Simulation summary

SevenNet-0 (machine-learned potential) run on silver(I) arsenate in C2/c, No. 15 finished: ΔEf = -0.66 eV per atom; vs expt.: Ag3AsO4 (P-43n): formation enthalpy -634.6 kJ/mol